Calculated properties

crystal; system; method; remark; result
methylated amorphous SiO2 with 2.8 × 10¹⁴ Si-CH3/cm² and 1.4 × 10¹⁴ OH/cm² (SiOCH model); reaction O-H* + Ru(EtCp)2 → O-Ru(EtCp)* + EtCpH (Ru(EtCp)2 = bis(ethylcyclopentadienyl)ruthenium), 1.45 nm² supercell; r2SCAN+rVV10; "one patch of a glass that a learned potential made; the slab may have a lower form"; zero-point correction to the TS energy referenced to the separated reactants -0.12 eV
amorphous phase of ZrSiO4; reaction Zr-O + H2O → Zr-OH + H-O of one molecule with one Zr-O bond, local environment of one typical 1.99 Å bond: 8 O around the attacked Zr, 1 Si and 1 Zr on the leaving O, whose remaining bond makes 160° with that bond; r2SCAN+rVV10; "a learned potential made the glass; other bonds change too; rough, as the saddle's unstable mode wasn't resolved; the attacked bond doesn't fully break; a higher saddle may lie on the way"; transition-state ΔZPE with respect to the free molecule and the bare glass 0.12 eV
Cl-covered Si(001)-2×1 with rebonded SB steps; reaction SiH2(g) + Cl* → SiH2Cl* (insertion in a surface bond) at a surface Si atom that is rebonded to a step, 4.73 nm² cell; r2SCAN+rVV10; a structure isn't fully relaxed; "zero-point vibrational energy (ZPVE) correction to the TS energy, relative to the separated reactants 0.10 eV; ZPE(adsorbed state before reaction) − ZPE(separated reactants) 0.16 eV"
a-Si3N4 with 4.3 NH2/nm² and 4.3 NH/nm²; reaction N-H* + Ru(EtCp)2 → N-Ru(EtCp)* + EtCpH (Ru(EtCp)2 = bis(ethylcyclopentadienyl)ruthenium), 1.16 nm² supercell; r2SCAN+rVV10; "one patch of a glass that a learned potential made; the slab has a lower form"; zero-point correction to the TS energy referenced to the separated reactants -0.12 eV
amorphous phase of Hf2Si2O5N2; reaction Hf-O + H2O → Hf-OH + H-O of one molecule with one Hf-O bond, one site selected as typical, initial bond length 2.36 Å, attacked Hf linked to 6 O and 1 N, leaving-group O to 3 Hf at 91° and 124° to the bond being broken; r2SCAN+rVV10; "a learned potential made the glass; other bonds change too"; "transition-state ΔZPE with respect to the free molecule and the bare glass 0.02 eV; ΔE_ZPE for the reaction (starting from the free gas and the empty glass) 0.12 eV"
amorphous Si28B24N54C8H10 cell representing SiBCN with 8 at.% H; reaction Si-C + H2 → Si-H + H-C of one molecule with one Si-C bond, attack on Si bonded to 3 N and 1 C, at one 1.82 Å bond chosen for a low-energy TS, the leaving C linked to 1 B and 2 Si with angles of 106° and 133° to that bond; r2SCAN+rVV10; "the glass is a bond-switching model; other bonds change too; this glass's gap and easiest reactions may be those of defects; the attacked bond doesn't fully break; counted from a lower form of the glass"; "transition-state ΔZPE with respect to the free molecule and the bare glass 0.06 eV; ΔE_ZPE for the reaction (starting from the free gas and the empty glass) 0.23 eV"
TiN(111), with a full layer of O in the places of the next N, and H on one O in three; reaction OH* + aniline → NHPh* + H2O, 0.93 nm² cell; r2SCAN+rVV10; -; zero-point correction to the TS energy referenced to the separated reactants 0.03 eV
otherwise H-covered 4H-SiC(000-1) with bilayer steps; reaction SiHCl3(g) → SiHCl2* + Cl* (dissociative adsorption) at two neighbouring atoms of a step's edge (bare Si and bare Si), 2.62 nm² cell; r2SCAN+rVV10; "a structure isn't fully relaxed; its electronic state is in doubt"; "zero-point vibrational energy (ZPVE) correction to the TS energy, relative to the separated reactants -0.02 eV; ZPE(adsorbed state before reaction) − ZPE(separated reactants) 0.01 eV; zero-point energy correction to the reaction energy from the separated reactants to the product 0.05 eV"
a-SiO2 (1 OH per 6 Si, Si36O75H6 supercell); reaction Si-OH + H2 → Si-H + H2O of one molecule with one Si-OH bond, one site selected for low TS energy, d(Si–O) = 1.62 Å, ∠Si–O–H = 114°, attacked Si with 4 O neighbors, leaving O with 1 H and 1 Si; r2SCAN+rVV10; "the glass is a bond-switching model; the highest of 2 saddles"; transition-state ΔZPE with respect to the free molecule and the bare glass 0.13 eV